Computed values

Task: estimate the PBE0@PBE result for a 2D slab of BiSbSeTe2.
Answer: electron affinity χ 4.10 eV

Q: What does hybrid DFT (HSE06) give for a 2D slab of cobalt chloride (biaxial in-plane strain ε = +1.2%)?
A: The electron affinity χ is 4.03 eV.

Q: What does hybrid DFT (HSE06) give for a 2D slab of ScTeCl (lattice parameters set to GaTeCl values)?
A: The electron affinity χ is 4.88 eV.

Q: What does DFT (PBEsol) give for a 2D slab of cadmium tin oxide (CdSnO2) (lattice parameters set to PbSnO2 values)?
A: The electron affinity χ is 3.08 eV.

Task: estimate the HSE06@PBE result for a 2D slab of BiSnSbTe4 (uniaxial strain of +3% in the sheet plane, transverse to the shortest primitive vector).
Answer: electron affinity χ 4.47 eV

Task: estimate the DFT-LDA result for a 2D slab of indium(I) iodide.
Answer: electron affinity χ 2.75 eV

Q: What does r2SCAN+rVV10 give for a 2D slab of titanium dibromide (uniaxially strained by -1.2% along a shortest lattice vector)?
A: The electron affinity χ is 4.23 eV.

Task: estimate the DFT-LDA result for a 2D slab of manganese(II) bromide (remark: not the ground state).
Answer: electron affinity χ 4.71 eV

Q: What does DFT (PBEsol) give for a 2D slab of gallium(II) sulfide?
A: The electron affinity χ is 3.84 eV.

Task: estimate the DFT (PBE) result for a sheet of GeSSe (+4% biaxial strain in its plane) (remark: doubtful).
Answer: electron affinity χ 6.14 eV

Task: estimate the DFT (PBE) result for a 2D slab of molybdenum ditelluride.
Answer: electron affinity χ 3.79 eV

Task: estimate the DFT (r2SCAN) result for a 2D slab of bismuth oxychloride.
Answer: electron affinity χ 4.39 eV

Q: What does DFT (PBE) give for a 2D slab of tin zirconium sulfide (SnZr2S6)?
A: The electron affinity χ is 5.94 eV.

Q: What does DFT (PBE) give for a sheet of AgBP2S6 (-0.75% biaxial strain in its plane)?
A: The electron affinity χ is 4.44 eV.

Task: estimate the revPBE result for a 2D slab of InAl5Te3Se3 (remark: doubtful).
Answer: electron affinity χ 3.49 eV

Q: What does hybrid DFT (HSE06) give for a 2D slab of SnGeTe2 (remark: doubtful)?
A: The electron affinity χ is 3.10 eV.

Q: What does optB88-vdW give for a 2D slab of HfZrS2Se2 (lattice parameters set to ZrPtS2Se2 values)?
A: The electron affinity χ is 5.42 eV.

Task: estimate the DFT (r2SCAN) result for a 2D slab of Al2SeS (lattice parameters set to Ga2SeS values).
Answer: electron affinity χ 3.86 eV

Task: estimate the revPBE result for a 2D slab of molybdenum diselenide.
Answer: electron affinity χ 3.99 eV

Q: What does DFT (PBEsol) give for a 2D slab of tungsten molybdenum oxide (WMoO6) (remark: doubtful)?
A: The electron affinity χ is 8.58 eV.

Q: What does HSE06@PBE give for a 2D slab of BiSbTe3 (biaxial in-plane strain ε = +1%)?
A: The electron affinity χ is 4.24 eV.

Task: estimate the DFT (PBE) result for a 2D slab of SnGeSb4S8 (remark: doubtful).
Answer: electron affinity χ 5.96 eV

Task: estimate the RPBE result for a 2D slab of BiSbSe2Te (uniaxially strained by +2% along a shortest lattice vector).
Answer: electron affinity χ 4.42 eV

Task: estimate the PW91 result for a 2D slab of tungsten molybdenum selenide (WMoSe4) (biaxial in-plane strain ε = -1%).
Answer: electron affinity χ 3.72 eV